Computed values

With MS-PBEl, we obtain for the (0 1 0) facet of orthorhombic YB₂C [Pbam, no. 55] (6.8-Å-thick slab) a theoretical electronic band gap of 0.00 eV.